First-principles data

Compound, Space group, Case, Theory, Remark, Result
Ta, #229, "uniaxial tension along [100] superimposed on a constant hydrostatic pressure of 8 GPa, other stress components relaxed, stress and strain relative to the hydrostatic state", r2SCAN, -, ρv² of the slowest elastic wave at 15% elongation 14.0 GPa
amorphous 3:1:2 indium-gallium-zinc oxide, -, "O atom (neighbours Zn at 1.94 Å (which has 5 O), In at 2.00 Å (5 O), In at 2.08 Å (5 O); 3.76 Å from the defect) at interstitial H (charge -1; as H on metal; nearest metals In at 1.7 Å, Zn at 2.4 Å, Zn at 2.4 Å, Zn at 2.5 Å and In at 2.8 Å)", HSE06 ΔSCF on r2SCAN geometries, "not checked against measurements; a learned potential made the glass; usually not the lowest form at this charge; without the cell's charged background, about 0.2 eV higher per unit of positive charge", "O 1s chemical shift in binding energy, referenced to the average of all O sites in the defect-free film -0.86 eV"